DFT results

Q: What does rigid-ion Morse (force field) give for magnesium metasilicate ilmenite (+2% axial strain in the [0001] direction)?
A: The energy difference ΔE with respect to the unstrained lattice is 3.707 meV/atom and the applied uniaxial stress (σ > 0 for tension) is 6.383 GPa.

Q: What does DFT-PBE give for hexagonal HfMoN2 [P-6m2] ((0001) in-plane biaxial strain of -4.5%)?
A: The out-of-plane strain ε_⊥ for the (0001) orientation is 2.839 %.

Task: estimate the DFT-PBE result for tetragonal RuCoAl2 [P4/mmm].
Answer: lattice constant a 2.943 Å, lattice parameter c 5.845 Å, D_calc 7.020 g/cm^3 and mean distance to the closest neighbouring atom 2.530 Å

Task: estimate the rigid-ion Morse (force field) result for Ruddlesden-Popper strontium orthostannate [I4/mmm] ((001) in-plane biaxial strain of +0.75%).
Answer: V/N 15.2 Å³/atom

Q: What does DFT (LDA) give for BaSrZr2O6 [P4/mmm]?
A: The lattice constant a is 4.112 Å, the lattice parameter c is 8.221 Å, the D_calc is 6.015 g/cm^3, the mean distance to the closest neighbouring atom is 2.216 Å, the shortest Zr–X distance (X in the first shell) is 2.027 Å and the longest Zr–X distance (X = first-shell neighbor) is 2.083 Å.

Q: What does DFT-PBE give for FeB-type titanium monosilicide [Pnma] (+3% strain along the [001] axis, no transverse cell relaxation)?
A: The mean distance to the closest neighbouring atom is 2.510 Å, the shortest Ti–X distance (X in the first shell) is 2.593 Å and the longest Ti–X distance (X = first-shell neighbor) is 2.805 Å.

Q: What does LAK give for RhCo3 [P-6m2] (at 20 GPa)?
A: The density of states N(E) averaged over approximately E_F ± 0.4 eV is 0.773 states/eV per atom and the maximum local spin moment is 1.884 μB.

Task: estimate the rev-vdW-DF2 result for orthorhombic AlB2N3 [Cmcm].
Answer: lattice constant a 2.677 Å, unit-cell parameter b 14.38 Å, lattice parameter c 6.529 Å, D_calc 2.396 g/cm^3 and mean distance to the closest neighbouring atom 1.492 Å

Task: estimate the DFT-PBE result for monoclinic EuZnAlP2 [P2_1/m] (+1.5% axial strain in the [010] direction).
Answer: V/N 20.0 Å³/atom

Q: What does DFT (LDA) give for monoclinic ordered Ge0.5Si0.5SSe [C2] (-0.5% axial strain in the [001] direction) (remark: doubtful)?
A: The hole effective mass (harmonic mean over directions) is 1.020 m₀.

Task: estimate the hybrid DFT (HSE06) result for a sheet of GeBi2S2Te2 (+3.2% uniaxial strain in its plane, at right angles to a shortest lattice vector, other dimensions held) (remark: doubtful).
Answer: ionization potential (IP) 5.94 eV

Task: estimate the DFT (r2SCAN) result for monoclinic Sn3Ge2Si [Cm].
Answer: lattice constant a 14.23 Å, unit-cell parameter b 4.291 Å, lattice parameter c 6.097 Å, D_calc 5.212 g/cm^3, mean distance to the closest neighbouring atom 2.537 Å and lattice parameter β (conventional cell) 115.0 °

Q: What does PET-MAD-S 1.6 (machine-learned potential) give for hexagonal cesium selenide (Cs2Se) [P6_3/mmc]?
A: The c44 is 9.74 GPa.

Task: estimate the RPBE result for rhombohedral manganese metagermanate (MnGeO3) [R3c].
Answer: maximum local spin moment 4.414 μB
In experiments on MnGeO3 (orthopyroxene (enstatite type), Pbca), the ordered moment is 4.27 μB (for Mn, 1.1 K, second Mn sublattice, neutron diffraction).

Q: What does DFT-PBEsol give for InGaN2 [P3m1] (remark: doubtful: the gap is so narrow that the bands may be inverted)?
A: The hole effective mass (harmonic mean over directions) is 0.126 m₀.

Q: What does vdW-DF-cx give for rhombohedral CaSc2ZrO6 [R32]?
A: The theoretical E_g^dir is 3.145 eV.

Task: estimate the rigid-ion Morse (force field) result for tetragonal ordered Ba0.5Sr0.5GeO3 [P4/mmm].
Answer: V/N 11.6 Å³/atom

Task: estimate the DFT-PBEsol result for rhombohedral K2SrC2O6 [R-3m] (in the unit cell of K2CaC2O6) (remark: doubtful).
Answer: hole effective mass (harmonic mean over directions) 2.326 m₀

Q: What does DFT-PBE give for orthorhombic Ho2Sc2Co7Si2 [Pbam]?
A: The V/N is 14.7 Å³/atom.

Q: What does PBE+D4 give for AlB2-type MgB2 [P6/mmm] (+3% uniaxial strain along [1-100])?
A: The theoretical band gap is 0.00 eV.
In the lab, unstrained MgB2 (P6/mmm) shows a band gap of 0 eV (a metal, no gap).

Q: What does MACE-MPA-0 (machine-learned potential) give for monoclinic Pb3Zr2TiO9 [Pm] ((010) in-plane biaxial strain of -0.8%)?
A: The energy difference ΔE with respect to the unstrained lattice is 0.981 meV/atom and the mean in-plane stress σ_∥ (positive = tensile) is -1.373 GPa.

Q: What does DFT (r2SCAN) give for orthorhombic MoPAs [Cmc2_1] (+1.2% axial strain in the [100] direction)?
A: The V/N is 15.9 Å³/atom.

Q: What does DFT-PBE give for rhombohedral Mg2Cd2Zn3O7 [R3m] (+2.4% (0001) biaxial strain, out-of-plane dimension fixed) (remark: doubtful: the gap is so narrow that the bands may be inverted)?
A: The m_e* is 0.13 m₀.

Q: What does r2SCAN+D4 give for hexagonal bismuth monoselenide (BiSe) [P6_3mc] (remark: doubtful: it includes the strain energy of another functional's geometry)?
A: The structural energy difference relative to the P-3m1 form is 359.3 meV/atom.

Q: What does DFT-PBEsol give for tetragonal La2RuScO6 [I4/m]?
A: The heat of formation is -2.90 eV per atom.

Q: What does PBEsol0 give for willemite-II Si3N4 [I-43d] (at 4 GPa)?
A: The theoretical E_g^dir is 6.421 eV.
In the lab, Si3N4 (γ, spinel, Fd-3m) at ambient pressure shows a band gap of 5.05 eV (direct).

Q: What does DFT-PBE give for rhombohedral Ru3Co2Ga5 [R-3m] (+3% (0001) biaxial strain, out-of-plane dimension fixed)?
A: The energy difference ΔE with respect to the unstrained lattice is 28.45 meV/atom and the mean in-plane stress σ_∥ (positive = tensile) is 11.31 GPa.

Q: What does AM05 give for trigonal ordered Ge0.75Si0.25 [P3m1] ((0001) in-plane biaxial strain of +2.4%)?
A: The softest optical mode frequency at q = 0 (negative if unstable) is 51.22 cm-1.

Task: estimate the DFT-PBEsol result for α-germanium nitride ((10-10) in-plane biaxial strain of -2%).
Answer: theoretical E_g^dir 2.333 eV

Q: What does MACE-MPA-0 (machine-learned potential) give for trigonal Co5Pt3SiGe3 [P3m1]?
A: The bulk modulus is 187 GPa.

Task: estimate the PBE+rVV10L result for orthorhombic Ba2SrTi3O9 [Amm2] ((001) in-plane biaxial strain of +2.4%).
Answer: theoretical E_g^dir 2.446 eV

Q: What does MACE-MPA-0+D3(BJ) (machine-learned potential) give for 4H-zinc sulfide ((0001) in-plane biaxial strain of -0.8%)?
A: The energy difference ΔE with respect to the unstrained lattice is 1.266 meV/atom and the mean in-plane stress σ_∥ (positive = tensile) is -1.323 GPa.